Computed values

I2 S2 Ti1 [P-1] by HISS -> computed smallest direct gap 2.207 eV
TaWN2 (tantalum tungsten nitride) [Cmc21], (110) slab, d_slab = 12.2 Å by r2SCAN+D3(BJ) -> density of states within about 0.2 eV of the Fermi level 0.372 states/eV per atom
Pt1 S4 Se2 Sn2, neutral V_Se (next to 1 Pt and 2 Sn) in a sheet, 27-atom supercell by HSE12 (remark: doubtful) -> electron affinity 4.6 eV
Al3 As4 Ga4 P3 [R3m] by DFT (PBEsol) -> elastic constant C13 38.17 GPa, elastic constant C33 153.8 GPa, elastic constant C44 39.44 GPa, Poisson's ratio (Hill average) 0.255, Vickers hardness (empirical estimate) 6.766 GPa
BeHg3Te4 (beryllium mercury telluride) [I-42m], (100) slab, d_slab = 15.7 Å by DFT (r2SCAN) (remark: doubtful: the cells may differ in a second way, such as a distortion that only some of them made, so their differences needn't come from the stated change) -> electron affinity 4.2 eV
Al1 As4 In5 Sb2 [P1], neutral As_In (site 1 of 5), 24-atom host supercell, chemical potentials taken from the elemental phases by hybrid DFT (HSE06) (remark: doubtful: it includes the strain energy of another functional's geometry) -> formation energy 2.0 eV
Pd6AgSb (palladium silver antimonide) [P4/mmm], Cd_Ag, 1 out of 4 by DFT-LDA -> density of states within about 0.4 eV of the Fermi level 0.771 states/eV per atom
Rh2ZnGe (rhodium zinc germanide) [P4/mmm] by DFT-LDA (remark: doubtful: it includes the strain energy of another functional's geometry) -> formation energy -0.5 eV/atom